Calculations on polar orthorhombic (Pca21) HfO₂ with La on 12.5% of the cation sites and compensating vacancies on 3.12% of the O sites ((001) film at +2% biaxial strain, one quasi-random Hf28La4O62 cell, lowest unconstrained path found for polarization reversal in 32 formula units) with r2SCAN+rVV10 (remark: the polar phase is strongly distorted) yield a V/N_cation at the transition state of 35.62 Å^3 and a theoretical band gap (at the transition state) of 4.14 eV.
Calculations on atomic Cl adsorbed on Ni-terminated δ-Ni2Si(100) (axes b < a < c) precovered with 5.7 SiCl per nm² (1.05 nm² cell) with rev-vdW-DF2 (remark: this method missed its lab check on clean surfaces; the layer rearranges into a higher form than its reference, and a lower one may exist) yield a binding energy to the surface (negative if bound) of -3.07 eV and a shift in adsorption energy vs. the clean surface (positive if weaker) of 0.50 eV.
Calculations on the reaction O-Si(NCO)3* + H2O → O-Si(NCO)2(OH)* + HNCO (co-reactant's ligand exchange; following O-H* + Si(NCO)4 → O-Si(NCO)3* + HNCO; the grafted Si is bonded to one O of the surface) on amorphous SiO2 with 4.1 OH per nm² (1.45 nm² cell) with HSE06-D3(BJ)//r2SCAN+rVV10 (remark: not checked against measurements; one patch of a glass that a learned potential made) yield a reactant adsorption energy (negative if bound) of -0.50 eV, an overall reaction energy ΔE (isolated reactants → isolated products) of -0.09 eV, a ΔE_rxn from separated reactants to products still adsorbed on the surface of -0.83 eV and an energy of desorption of the volatile reaction product of 0.75 eV.
With RPBE//r2SCAN+rVV10, we obtain for the etch step (*Ge)2GeCl2 + HF(g) → (*Ge)GeCl2F + *GeH (HF breaking the Ge-Ge back bond; once the site has reacted with 1 Cl2) on Ge(100)-(2×1):Cl with one Cl per dimer atom (1.28 nm² cell) (remark: not checked against measurements; includes the strain of a crowded layer) a reactant adsorption energy (negative if bound) of 0.19 eV and a relative energy of the product (separated reactants = 0) of -0.14 eV.
With BEEF-vdW on rev-vdW-DF2 geometries, we obtain for an ordered monolayer of the carboxylic acid C13H10O2 (R-COOH → RCOO* + ½ H2, R = biphenyl-4-yl) on clean tantalum (110) surface (4.35 molecules per nm², 2 per cell) (remark: not checked against measurements; a carboxylate has bent over, and binds through its carbon too) a reaction energy per molecule relative to the uncoated surface and gas-phase molecules (negative = favorable) of -3.23 eV.
Calculations on a surface Hf atom (bonded to 6 O, and to I of the adsorbate; 1.9 Å below the adsorbate-free surface's top heavy atom) beside intact adsorbed HI on hydroxylated monoclinic HfO2(-111), with 2.3 terminal OH and 2.3 bridging OH per nm² (coverage 0.76 per nm²) with r2SCAN+rVV10 (remark: at best metastable, as a reacted form is lower) yield a shortest Hf–O bond of 2.00 angstrom, a largest bond length d(Hf–O) of 2.25 angstrom and a surface–adsorbate Hf–I bond length of 3.34 angstrom.
With r2SCAN+rVV10, we obtain for ZnEt2 adsorbed on bare diamond(100), with symmetric dimers (2×1) (coverage 0.99 per nm², intact) (remark: a lower magnetic state wasn't used; at best metastable, as a reacted form is lower in r2SCAN+rVV10) an adsorbate charge state from Bader charge analysis (net charge, electron gain negative) of 0.45 e and a change in vacuum level on adsorption of -0.50 eV.
Calculations on an O atom (bonded to 1 In and 2 Ga; to 1 In and 3 Ga without the defect; 2.09 Å from the defect) at an O vacancy (charge +2; the missing O was bonded to 1 In and 2 Ga; nearest metals Ga at 2.1 Å, In at 2.1 Å, Ga at 2.2 Å, Ga at 2.6 Å and Ga at 3.4 Å) in a-In-Ga-O (cation ratio In:Ga = 1:2) with r2SCAN (remark: such values missed their lab check; a learned potential made the glass) yield an electric quadrupole coupling constant C_Q of the O-17 nucleus of 5.69 MHz and a η_Q of 0.38.
Calculations on an In atom (bonded to 6 O; 3.89 Å from the defect) at an O vacancy holding one H (charge +1; as H on metal; the missing O was bonded to 2 In and 1 Ga; nearest metals Ga at 2.0 Å, In at 2.3 Å, In at 2.7 Å, Zn at 3.7 Å and Ga at 3.8 Å) in a-In–Ga–Zn–O with cation ratio In:Ga:Zn = 10:1:1 with LAK on r2SCAN geometries (remark: such values missed their lab check, which had only other elements; a learned potential made the glass) yield a ¹¹⁵In nuclear quadrupole coupling constant (C_Q) of 100 MHz.
With r2SCAN+rVV10//rev-vdW-DF2, we obtain for atomic I adsorbed on Rh(111) precovered with 1.9 acac per nm² (1.57 nm² cell, acac: acetylacetonate) (remark: the same calculation in rev-vdW-DF2 missed its lab check on clean surfaces; the slab's lower magnetic state isn't used; the clean surface's cell may differ in width) a shift in adsorption energy vs. the clean surface (positive if weaker) of 0.02 eV.
Calculations on Re_In in cubic In₂O₃ (on the In site with 6 O neighbours at a mean 2.19 Å, net spin 0 μB at charge +4 and 1 μB at charge +3) with DD-r2SCAN (remark: such barriers missed their lab check, and real ones can be far lower) yield a height of the crossing point above the initial-state minimum in the configuration coordinate diagram, electron capture at q = +4 of 0.86 eV and a nonradiative electron capture barrier in the Marcus approximation, charge state +4 before capture of 0.86 eV.
Calculations on GaN (wurtzite), Gd content 33.3% of cation sites ((0001) film at +1% biaxial strain, one quasi-random Ga32Gd16N48 cell, uniform polarization reversal through the layered hexagonal structure) with PBEsol (remark: not checked against measurements) yield a polarization switching barrier of 293.8 meV per formula unit and an energy difference between the reversed and initial states at fixed dopant positions of 0.3 meV per formula unit.
With r2SCAN, we obtain for a Ga atom (bonded to 6 O; 2.74 Å from the defect) at interstitial H (charge -1; as a hydroxyl; nearest metals Ga at 2.3 Å, In at 2.6 Å, In at 2.7 Å, Ga at 2.7 Å and Ga at 2.7 Å) in a-In-Ga-O (cation ratio In:Ga = 1:1) (remark: such values missed their lab check; a learned potential made the glass; metals trap two of the electrons, and in HSE06 such forms are almost never as stable as charge +1; includes a lasting rearrangement of the glass) a ⁷¹Ga C_Q of -18.9 MHz and a η_Q of 0.43.
Calculations on a surface Al atom (bonded to 3 N and F; 1.8 Å below the adsorbate-free surface's top heavy atom; Al-N 1.86 to 1.93 Å, Al-F 1.90 Å) beside intact adsorbed AlCl3 on AlN(0001) with 0.75 F per top-layer Al atom (coverage 1.00 per nm²) with r2SCAN ΔSCF on r2SCAN+rVV10 geometries (remark: its lab check passed, but had no case like this; the slab has an unscreened polarization field; partly dissociated, with a bond stretched by over 18%; at best metastable, as a reacted form is lower; a bond of the surface opens) yield an Al 2p3/2 final-state shift vs. the substrate line of 0.29 eV.
Calculations on the etch step (*Ge)2(*SiF)GeF + HF(g) → (*Ge)2GeF2 + *SiHF (HF breaking the Ge-Si dimer bond) on Si0.5Ge0.5(100)-(2×1), with one F on each dimer atom (1.22 nm² cell) with r2SCAN+rVV10 (remark: this method missed its lab check on barriers; one random arrangement of the alloy) yield an intrinsic barrier from the adsorbed state of 1.69 eV.
With LC-ωPBE-D3(BJ)/SMD//B3LYP-D4, we obtain for the wet-etch step in which HF in water breaks the W-O bond of the WO₃ cluster model WO₂(OH)-OWO₂OH (1 further explicit water, etchant at 1 mol/L, a path on which the metal first binds the new group) (remark: this method missed its lab check; the change with temperature is unreliable; the vibrations don't confirm a saddle; the metal has fewer neighbors than in many solids, so may react far more easily than its film; the metal may hold too few waters; ωB97M-V's barriers on metals are below measured ones; forms with a further bridge, which can be much lower, were left out) a log10 of the Eyring rate constant per bond (s⁻¹) at 80 °C and 1 M etchant of 5.0.